{"compound": "CdHg2Zn2S5", "space_group": "R3m", "system": "cell parameters taken from MgHg2Zn2S5", "method": "MGGAC", "theoretical band gap E_g [eV]": 1.5}
{"compound": "TiGeO4", "space_group": "Pmma", "system": "2/2 superlattice", "method": "sX-LDA", "theoretical band gap E_g [eV]": 3.8}
{"compound": "Ni2CuAl3", "space_group": "Cmmm", "method": "HSE06", "theoretical band gap E_g [eV]": 0.0}
{"compound": "ZrSn2S4Se2", "space_group": "P3m1", "system": "-3% uniaxial strain parallel to [11-20]", "method": "DD-RSH-CAM", "theoretical band gap E_g [eV]": 1.2}
{"compound": "ScAg5Si", "space_group": "P4/mmm", "method": "PBEsol+SOC", "theoretical band gap E_g [eV]": 0.0}
{"compound": "CoCuPd8", "space_group": "Cmmm", "method": "PBEsol+SOC", "theoretical band gap E_g [eV]": 0.0}
{"compound": "MgPt6Sn", "space_group": "P4/mmm", "system": "on the lattice of MgPt6Al", "method": "HSE03+SOC", "theoretical band gap E_g [eV]": 0.0}
{"compound": "CsMg4P3", "space_group": "P4/mmm", "method": "r²SCAN0", "theoretical band gap E_g [eV]": 2.8}
{"compound": "Sr4Ga6O12Te", "space_group": "I-43m", "system": "cell parameters taken from Sr4Al6O12Te", "method": "MGGAC", "theoretical band gap E_g [eV]": 3.3}
{"compound": "Ruddlesden-Popper Ba2ZrO4", "space_group": "I4/mmm", "system": "-4.5% biaxial strain in the (001) plane, other dimensions held", "method": "GW (G₀W₀@r²SCAN)", "theoretical band gap E_g [eV]": 4.7}
{"compound": "K3NaS4O10", "space_group": "Pm", "method": "HSE06", "theoretical band gap E_g [eV]": 4.6}
{"compound": "Mg2Zn2S3O", "space_group": "Cm", "method": "evGW@r²SCAN", "theoretical band gap E_g [eV]": 3.5}
{"compound": "Si2TiS3Se3", "space_group": "P3m1", "method": "optPBE-vdW", "theoretical band gap E_g [eV]": 0.0}
{"compound": "RbPS3", "space_group": "Immm", "method": "HSE06", "theoretical band gap E_g [eV]": 2.7}
{"compound": "ordered AlP0.8As0.2", "space_group": "I-4m2", "system": "pressure: 4 GPa", "method": "TASK", "theoretical band gap E_g [eV]": 2.3}
{"compound": "Na2YScTe4", "space_group": "P2/m", "method": "HSE06", "theoretical band gap E_g [eV]": 1.6}
{"compound": "CuAl3", "space_group": "P2/c", "method": "HISS", "theoretical band gap E_g [eV]": 0.0}
{"compound": "RbLiCd3O4", "space_group": "Cm", "system": "-0.5% uniaxial strain along [010]", "method": "PBEsol", "theoretical band gap E_g [eV]": 0.8}
{"compound": "TaNb4Mo", "space_group": "Cmmm", "system": "ε = +2% along [100], all other strain components zero", "method": "PBEsol", "theoretical band gap E_g [eV]": 0.0}
{"compound": "K4H2ClBr", "space_group": "P2/m", "system": "-3% biaxial strain in the (001) plane", "method": "LDA", "theoretical band gap E_g [eV]": 3.2}
{"compound": "Y3Ir2Zn", "space_group": "P4/mmm", "method": "HSE06", "theoretical band gap E_g [eV]": 0.0}
{"compound": "In2BiSbS6", "space_group": "Pmn21", "system": "(100) plane strained biaxially by +0.75%", "method": "RS-DDH", "theoretical band gap E_g [eV]": 2.4}
{"compound": "TaNi2Ga", "space_group": "P4/mmm", "system": "on the lattice of VNi2Ga", "method": "HSE06", "theoretical band gap E_g [eV]": 0.0}
{"compound": "TaW7", "space_group": "P4/mmm", "method": "rMGGAC", "theoretical band gap E_g [eV]": 0.0}